Calculated properties

compound & symmetry & case & method & ⁶⁹Ga quadrupole coupling constant [MHz] & net spin within the atom's Voronoi cell [electrons] \\
\hline
wurtzite GaN & P6$_3$mc & In$_\text{Ga}$–Li$_\text{Ga}$, charge 0, spin 1, about C1 symmetry, nucleus: Ga with 4 N at 1.93 to 1.95 Å, 3.32 Å from the atom with the most spin & DD-PBE0 on HSE06 geometries & 12.5 & -0.004 \\